Simulation summary

Calculations on the (110) surface plane of gallium tantalate (GaTaO₄) in C2/m, #12 (d_slab = 10.8 Å) with DFT-r2SCAN yield a conduction band minimum below the vacuum level of 3.10 eV.

Calculations on Ag substituting for Ni (site 3 of 4) in Fe3Co2Ni7 in Pm (1 in 14) with DFT-PBEsol yield a substitution energy of 1.38 eV.